According to HSE06, cubic NbRu₂Mg (Fm-3m) has a mean density of states in a window of roughly ±0.2 eV centred on EF of 0.531 states/eV per atom and an average electron speed at the Fermi level of 5.497 10⁵ m/s.
At the LDA level, 3R-tantalum diselenide (pressure: 4 GPa) shows a mean density of states in a window of roughly ±0.2 eV centred on EF of 0.762 states/eV per atom and an average electron speed at the Fermi level of 3.011 10⁵ m/s.
According to MN15-L, Sr2HfNbO6 (P4/mmm) has a mean density of states in a window of roughly ±0.2 eV centred on EF of 0.251 states/eV per atom.
According to PBEsol+SOC, rhombohedral Ta₂GaC (R-3m) has a mean density of states in a window of roughly ±0.2 eV centred on EF of 0.472 states/eV per atom and an average electron speed at the Fermi level of 4.754 10⁵ m/s.
At the WC level, monoclinic PtPd₂NiGe₄ (Pm) (+3% strain applied along the [001] axis) shows a mean density of states in a window of roughly ±0.2 eV centred on EF of 0.331 states/eV per atom, a strain energy of 4.864 meV/atom and a uniaxial stress (tension positive) of 3.099 GPa.
According to r2SCAN, monoclinic TaNb₃Co₂Si₄ (Cm) has a mean density of states in a window of roughly ±0.2 eV centred on EF of 0.588 states/eV per atom.
At the LDA level, HfTa2Fe3 (P4/mmm) shows a mean density of states in a window of roughly ±0.2 eV centred on EF of 0.829 states/eV per atom, a spin polarisation near the Fermi level of 65.19 % and a largest atomic spin magnetic moment of 0.856 μB.
According to optB86b-vdW, tetragonal CrFe₂Co (I-4m2) has a mean density of states in a window of roughly ±0.2 eV centred on EF of 1.240 states/eV per atom, an average electron speed at the Fermi level of 2.608 10⁵ m/s, a spin polarisation near the Fermi level of -9.13 % and a largest atomic spin magnetic moment of 0.631 μB.
At the r2SCAN level, rhombohedral Sc₃N (R-3c) (keeping the Sc₃O lattice) (remark: doubtful: the average over energy may be far from the value at the Fermi level itself, and can even change the other way) shows a mean density of states in a window of roughly ±0.2 eV centred on EF of 1.130 states/eV per atom.
At the LAK level, CdScRhPt (F-43m) shows a mean density of states in a window of roughly ±0.2 eV centred on EF of 0.528 states/eV per atom and an average electron speed at the Fermi level of 4.093 10⁵ m/s.
According to PBEsol, hexagonal calcium iridate (CaIrO₃) (P6₃22) ((0001) biaxial strain, ε = +1%) has a mean density of states in a window of roughly ±0.2 eV centred on EF of 0.550 states/eV per atom, a strain energy of 1.540 meV/atom and an avg. in-plane stress (+ = tension) of 1.806 GPa.
At the r2SCAN level, Pb2RuTaO6 (P4/mmm) (-2% biaxial strain in the (110) plane) shows a mean density of states in a window of roughly ±0.2 eV centred on EF of 0.218 states/eV per atom, a spin polarisation near the Fermi level of -92.20 %, a largest atomic spin magnetic moment of 0.774 μB, a strain energy of 10.40 meV/atom and an avg. in-plane stress (+ = tension) of -6.419 GPa.
According to vdW-DF2, monoclinic La₂Cu₂Au₃ (C2/m) (keeping the La₂Pd₂Au₃ lattice) has a mean density of states in a window of roughly ±0.2 eV centred on EF of 0.652 states/eV per atom.
According to BEEF-vdW, rhombohedral Ti₃NiS₆ (R-3) has a mean density of states in a window of roughly ±0.2 eV centred on EF of 0.393 states/eV per atom.
According to LDA (VWN), monoclinic Ag₂Te₂Se (C2/m) has a mean density of states in a window of roughly ±0.2 eV centred on EF of 0.552 states/eV per atom.
According to LDA, Ba6MgHg (I4/mmm) has a mean density of states in a window of roughly ±0.2 eV centred on EF of 1.344 states/eV per atom.
According to HSE03, Zn2Pd6B (Fm-3m) (on the lattice of Mg2Pd6B) has a mean density of states in a window of roughly ±0.2 eV centred on EF of 0.216 states/eV per atom.
According to SCAN, cubic SrVO3 (Pm-3m) has a mean density of states in a window of roughly ±0.2 eV centred on EF of 0.291 states/eV per atom and a spin polarisation near the Fermi level of 87.29 %.
At the PBEsol level, tetragonal V₅Ru₃ (P4/mmm) shows a mean density of states in a window of roughly ±0.2 eV centred on EF of 1.070 states/eV per atom, a polycrystalline shear modulus in the Voigt-Reuss-Hill approximation of 105.8 GPa, a modulus of elasticity (Hill average) of 279.5 GPa, an elastic tensor component C11 of 407.3 GPa, an elastic tensor component C12 of 206.1 GPa and an elastic tensor component C13 of 175.8 GPa.
According to HSE12+SOC, tetragonal Ti₂MnRh₂AuGa₂ (P-4m2) (keeping the Ti₂MnRh₂CuGa₂ lattice) has a mean density of states in a window of roughly ±0.2 eV centred on EF of 0.219 states/eV per atom.
At the LDA level, orthorhombic Ta₄IrCu₃ (Pmmm) shows a mean density of states in a window of roughly ±0.2 eV centred on EF of 0.751 states/eV per atom.
At the BEEF-vdW level, tetragonal VCrPt₆ (P4/mmm) ((001) biaxial strain, ε = -0.75%) shows a mean density of states in a window of roughly ±0.2 eV centred on EF of 1.014 states/eV per atom, a spin polarisation near the Fermi level of 51.54 %, a largest atomic spin magnetic moment of 3.154 μB, a strain energy of 1.688 meV/atom and an avg. in-plane stress (+ = tension) of -2.335 GPa.
At the r²SCAN+rVV10 level, HfPt7 (Fm-3m) shows a mean density of states in a window of roughly ±0.2 eV centred on EF of 0.979 states/eV per atom.
According to HSE06, Ir3Se2Te4 (C2/m) (+1.5% uniaxial strain along [100]) has a mean density of states in a window of roughly ±0.2 eV centred on EF of 0.147 states/eV per atom.
According to HSE06, cubic YMgAl₄ (F-43m) has a mean density of states in a window of roughly ±0.2 eV centred on EF of 0.460 states/eV per atom.
According to optB86b-vdW, Y3CoC4 (C2/m) (on the lattice of Ca3CoC4) has a mean density of states in a window of roughly ±0.2 eV centred on EF of 0.370 states/eV per atom.
At the AM05 level, tetragonal Nb₅Mo (P4/mmm) (+1.8% [001]/[110] shear strain) shows a mean density of states in a window of roughly ±0.2 eV centred on EF of 1.196 states/eV per atom.
According to HSE06, cubic RhSi₂ (Fm-3m) (keeping the RhGe₂ lattice) has a mean density of states in a window of roughly ±0.2 eV centred on EF of 0.290 states/eV per atom and an average electron speed at the Fermi level of 9.807 10⁵ m/s.
At the PBEsol+SOC level, trigonal WTi₂Se₆ (P-31m) shows a mean density of states in a window of roughly ±0.2 eV centred on EF of 0.568 states/eV per atom, a largest atomic spin magnetic moment of 0.819 μB and a largest single-atom μ_orb (magnitude) of 0.063 μB.
According to LDA (VWN), tetragonal SrMgAg₅ (I-4m2) has a mean density of states in a window of roughly ±0.2 eV centred on EF of 0.387 states/eV per atom.
At the PBEsol level, TaVSi2As2 (P4mm) (+1.2% biaxial strain in the (110) plane) shows a mean density of states in a window of roughly ±0.2 eV centred on EF of 0.262 states/eV per atom, a strain energy of 5.235 meV/atom and an avg. in-plane stress (+ = tension) of 4.649 GPa.
At the LDA level, hexagonal Hf₄ZnGaN₂ (P-6m2) shows a mean density of states in a window of roughly ±0.2 eV centred on EF of 0.311 states/eV per atom.